A neutral As atom on N's site in clean GaN(000-1)-2×2 with Ga adatoms (1.05 nm² cell) was studied in r2SCAN+rVV10 (remark: this method missed its lab check), where its segregation energy from the fifth atomic layer to the top atomic layer (a site that bears an adatom) (negative if favourable) equals -2.54 eV, its segregation energy from the fifth atomic layer to the top atomic layer (a threefold site) (negative if favourable) equals -2.25 eV and its segregation energy from the fifth atomic layer to the third atomic layer (negative if favourable) equals -1.61 eV.